Simulation summary

1. CH3C(CH2)CH2 adsorbed on Cu(111): rev-vdW-DF2 adsorbate net charge from Bader charge analysis -0.21 e, ΔΦ upon adsorption (1 adsorbate per 0.9 nm²) -0.76 eV, largest harmonic frequency of the adsorbed species 3078 cm^-1
2. lanthanum- and titanium-doped Pca2_1 ZrO₂ with the two dopants on 12.5% and 6.25% of the cation sites respectively and 3.12% of the O sites vacant for charge compensation, stress-free, one quasi-random Zr26La4Ti2O62 cell, single domain, axis 1 the long one and 3 along the polarization as counted from fluorite: r2SCAN+rVV10 (remark: not checked against measurements; the polar phase is strongly distorted) second-order elastic constant C44 51 GPa, second-order elastic constant C55 49 GPa, second-order elastic constant C66 64 GPa
3. hydroxylated α-Al₂O₃(0001) (15.3 bridging OH/nm²), O atom (in C8H11O2Si; bonded to C and Si; accepting an H bond from O; one of 2 alike) of the adsorbed product of the step O-H* + SiPh(OMe)3 → O-SiPh(OMe)2* + MeOH, coverage 0.73 per nm²: HSE06 ΔSCF on r2SCAN+rVV10 geometries (remark: its lab check passed, but had no case like this; the product may have lower forms) O 1s binding energy (referenced to the vacuum level of the adsorbate-free surface, calibrated to one measured line) 536.89 eV, O 1s core-level shift with respect to the substrate line 2.73 eV
4. iridium (Ir) (Fm3̄m), [010] step on the (100) surface, unreconstructed, one layer high: RPBE on rescaled PBEsol geometries (remark: not checked against measurements; not resolved from the numerical error) A in the step energy per length β(w) = β_0 + A/w² (w = terrace width) 254 meV Å
5. bare ruthenium(0001), reaction [C2H3O2]* + Hf(OtBu)4 → OtBu* + [C2H3O2]Hf(OtBu)3* (Hf(OtBu)4 = tetrakis(tert-butoxo)hafnium) at a full inhibitor layer of acetic acid (bound by AcOH → C2H3O2* + ½ H2; 7.6 per nm²), less one molecule per cell,, 1.57 nm² cell: optB88-vdW//r2SCAN+rVV10 (remark: not checked against measurements; from a constrained structure, not a true saddle; its electronic state is in doubt) transition-state energy relative to the separated reactants 3.78 eV, activation energy from the adsorbed state 4.79 eV
6. CoNb₄Si (P4/mcc): DFT-r2SCAN unit-cell edge length a 6.183 Å, unit-cell parameter c 5.002 Å
7. amorphous HfO₂ with 6.7×10¹⁴ OH/cm², reaction [C4H10O3P]H* + Hf(OtBu)4 → [C4H10O3P]Hf(OtBu)3* + tBuOH (Hf(OtBu)4 = tetrakis(tert-butoxo)hafnium) at a full inhibitor layer of butylphosphonic acid (bound by BuPO3H2 + OH* → PC4H10O3* + H2O; 3.3 per nm²), 1.19 nm² cell: r2SCAN+rVV10 (remark: one patch of a glass that a learned potential made) shorter reacting H–O bond distance at the saddle point 1.06 Å, d_long(H-O) of the reacting pairs at the TS 1.40 Å, shorter reacting Hf–O bond distance at the saddle point 2.14 Å, d_long(Hf-O) of the reacting pairs at the TS 2.86 Å
8. gas-phase dissociation HfEt⁻ → Hf + C2H5⁻: ωB97M-V//ωB97X-D3(BJ) (remark: not checked against measurements; an atom's spin-orbit lowering may be too small; more diffuse functions might bind the anion more; the ion is at best metastable) D(0 K) 2.91 eV
9. clean (0001) surface of cobalt, band of the symmetric C-H stretch of CH3 bonded to C (one mode per cell) at the reacting site after the step EtSH → SEt* + H* (EtSH dissociates at a bond to H), 0.8 nm² cell: rev-vdW-DF2 (remark: the product may have lower forms) average length of the stretching bonds 1.103 Å
10. silicon (Si), carbon interstitial defect next to substitutional tellurium, charge +2, C1 symmetry, local vibrational mode: the 2nd highest of 5: DFT-r2SCAN harmonic frequency 710 cm^-1, harmonic frequency calculated in the 64-atom host supercell with one k-point 716 cm^-1, vibrational frequency in the harmonic approximation with the defect's C labelled as ¹³C rather than ¹²C 691 cm^-1
11. amorphous In-Ga-Zn oxide (In:Ga:Zn = 2:1:1), O atom (bonded to 2 In and 1 Ga; 3.53 Å from the defect) at an O vacancy holding two H (charge +2; as one H on metal and a hydroxyl; the missing O was bonded to 2 Ga and 1 Zn; nearest metals Ga at 1.8 Å, Ga at 1.9 Å, Zn at 2.1 Å, Ga at 2.5 Å and Ga at 3.7 Å): HSE06 on r2SCAN geometries (remark: such values missed their lab check; a learned potential made the glass) ¹⁷O quadrupole coupling constant (C_Q) -3.11 MHz
12. polar orthorhombic (Pca21) Hf0.5Zr0.5O2 with Ge on 6.25% of the cation sites, (001) film at +1% biaxial strain, one quasi-random Hf15Zr15Ge2O64 cell, uniform polarization reversal through the tetragonal structure: r2SCAN+rVV10 (remark: not checked against measurements; the tetragonal structure is distorted) barrier height for polarization switching 29.0 meV per formula unit, ΔE(reversed − initial), same dopant site occupancy 8.9 meV per formula unit, spontaneous polarization P_s (half the switched charge along c) 40.5 μC/cm²